DFT results

CdCu₂SSe₃Si(010) [#8], 8.0-Å-thick slab
functional: HSE06 hybrid DFT
⟨dNN⟩: 2.286 Å
extent of the slab's atomic coordinates along the surface normal: 8.173 Å
minimum interatomic distance: 2.166 Å